cubic strontium titanate (Pm-3m, No. 221), substitutional iridium on the titanium site by HSE => distance from the Ir atom to its nearest neighbour, O (charge 0) 1.96 Å, displacement of the Ir atom from the lattice site (charge 0) 0.00 Å, distance from the Ir atom to its nearest neighbour, O (charge -1) 2.01 Å, displacement of the Ir atom from the lattice site (charge -1) 0.00 Å